First-principles data

Calculations on AuFNa₂ in R-3m, #166 with DFT-HSE06 (remark: without LO-TO splitting) yield an ω_max(Γ) of 284 1/cm.
With DFT-HSE06, we obtain for CGe₄Si₅ in R3m, #160 (uniaxial strain ∥ [0001]: -2%) a computed band-gap energy of 0.0 eV.
With DFT-r2SCAN, we obtain for Ca3Li2Zn2P4 in P-3m1 a density of 3.072 g cm⁻³, a mean nearest-neighbor separation of 2.581 Å, a lattice constant a of 4.128 Å, a unit-cell parameter c of 14.23 Å and an average of the 3 shortest interatomic distances from the Li site of 2.384 Å.
With DFT-HSE06, we obtain for AsRhSe in P2₁3, #198 (+1.5% biaxial (111) strain at constant perpendicular cell length) a computed band-gap energy of 1.4 eV.
With DFT-HSE06, we obtain for chalcopyrite AgFeSe₂ an average volume per atom of 25 Å3/atom.
Calculations on Mo₂Nb₂Ta in I4/mmm, #139 with DFT-PBEsol (remark: without LO-TO splitting) yield an ω_max(Γ) of 247 1/cm.
Calculations on MgBiO3 in R-3 with r2SCAN+D4 (remark: without LO-TO splitting) yield an ω_max(Γ) of 594 1/cm.
Calculations on Co₃GePdSi₃ in R3, #146 with PET-OMat-S (machine-learned potential) yield a heat of formation of -0.4 eV/atom.
With DFT-HSE06, we obtain for GeSi₃W₂ in P4mm, #99 a density of states within about 0.2 eV of the Fermi energy of 0.051 states/eV per atom, a Hill shear modulus of 204.1 GPa, a Hill-averaged Young's modulus of 472.3 GPa, a νH of 0.157, a speed of sound (longitudinal, polycrystalline) of 6.893 km/s and a transverse wave speed cT in a polycrystalline solid of 4.397 km/s.
Calculations on Hg₅S₄Se in Cm, #8 with SevenNet-0 (machine-learned potential) yield an average volume per atom of 28 Å3/atom.
With DFT-r2SCAN, we obtain for LaPd2Sn in R-3m a heat of formation of -0.9 eV/atom.
Calculations on Au₃Pt in Pmm2, #25 with EAM (force field) yield an average volume per atom of 17 Å3/atom.
With G0W0+BSE, we obtain for wurtzite BeSe a BSE refractive index at 589 nm of 2.586.
With DFT-PBEsol, we obtain for CaZn2PBr3 in Pm (remark: doubtful) a hole conductivity effective mass (directional harmonic mean) of 2.116 m0.
With PBEsol+DMFT, we obtain for RuSi in Cmcm, #63 (same cell size and shape as PtSi) a long-time d-shell moment in the paramagnet (maximum over sites) of 0.150 Bohr magnetons, a largest instantaneous d-shell magnetic moment of 1.474 Bohr magnetons and a quasiparticle mass enhancement factor m*/mb of 1.203.
With r2SCAN+D3(BJ), we obtain for ClGeH₃ in Cmc2₁, #36 (at a pressure of 6 GPa) (remark: without LO-TO splitting) an ω_max(Γ) of 2322 1/cm.
With DFT-HSE06, we obtain for Ag₂CdGeS₄ in I-4, #82 (+1.5% (001) biaxial strain) an out-of-plane strain ε⊥ for the (001) orientation of -2.138 %.
Calculations on 2H-Se₂W (uniaxially strained by -3% along [0001], zero transverse strain) with r2SCAN+D3(BJ) yield a mean nearest-neighbor separation of 2.527 Å, a min. W–1NN distance of 2.527 Å and a longest W–neighbour distance in the first coordination sphere of 2.527 Å.
With PBEsol+DMFT, we obtain for FeNi₃ in I4/mmm, #139 a long-time d-shell moment in the paramagnet (maximum over sites) of 2.464 Bohr magnetons and a largest instantaneous d-shell magnetic moment of 2.710 Bohr magnetons.
Calculations on Al₅As₄Ga₂Sb₃ in R3m, #160 with DFT-r2SCAN yield an average volume per atom of 26 Å3/atom.
With DFT-HSE06, we obtain for Cd₅Se₃Te₂ in Imm2, #44 a lattice constant a of 4.465 Å, a lattice constant b of 22.32 Å, a unit-cell parameter c of 6.302 Å, a density of 5.575 g cm⁻³, a mean nearest-neighbor separation of 2.696 Å and a min. Cd–1NN distance of 2.664 Å.
Calculations on SnZr2S2Se4 in C2 with r2SCAN+D3(BJ) yield an average electron effective mass of 0.46 m0.
With DFT-PBEsol, we obtain for GaInS₄Sr in P4/nbm, #125 a hole conductivity effective mass (directional harmonic mean) of 0.901 m0, a Hill shear modulus of 21.24 GPa, a Hill-averaged Young's modulus of 53.34 GPa, an elastic stiffness constant C11 of 58.66 GPa and an elastic stiffness constant C12 of 20.16 GPa.
Calculations on Cd₃LiO₄Rb in Cm, #8 (uniaxial strain ∥ [010]: -0.5%) with GW (G₀W₀@HSE06) yield a computed Eg^dir of 2.340 eV.